When MgNiSi3 (I4mm) is calculated with revTPSS, the density of states within about 0.4 eV of the Fermi energy is 0.349 states/eV per atom. When Zn substituting for Ga in AuGa (Pnma) (1 in 16) is calculated with r2SCAN meta-GGA, the density of states within about 0.4 eV of the Fermi energy is 0.248 states/eV per atom. We ran r2SCAN+SOC on a Vac_In^{×} center in tetragonal InSc2YN (No. 123) (simulation box of 30 atoms) and found that its density of states within about 0.4 eV of the Fermi energy is 0.633 states/eV per atom. When trigonal ordered PtS0.8SeTe0.2 (No. 156) is calculated with optB88-vdW, the density of states within about 0.4 eV of the Fermi energy is 0.263 states/eV per atom. When an Ar_i^{×} center in tetragonal Pt6Mg2B (No. 123) (simulation box of 36 atoms) is calculated with r2SCAN meta-GGA, the density of states within about 0.4 eV of the Fermi energy is 0.461 states/eV per atom. We ran DFT-LDA on a Vac_S^{×} center (site 1 of 3) in hexagonal AlFeCe3S7 (No. 173) (simulation box of 24 atoms) and found that its density of states within about 0.4 eV of the Fermi energy is 2.490 states/eV per atom, its spin polarisation in the vicinity of the Fermi level is 51.94 %, its total spin magnetic moment of the cell is 7.88 μ_B and its max. atomic spin moment ms is 1.952 μ_B. When an Al_Co center in orthorhombic CoHfSi (No. 62) (doped with 25% aluminum) is calculated with HSE06 hybrid DFT, the density of states within about 0.4 eV of the Fermi energy is 0.265 states/eV per atom. We ran DFT (PBEsol) on a Si_Ge^{×} center (3-fold site) in trigonal Pd3Pt3Ge2Si (No. 143) (simulation box of 27 atoms) and found that its density of states within about 0.4 eV of the Fermi energy is 0.203 states/eV per atom.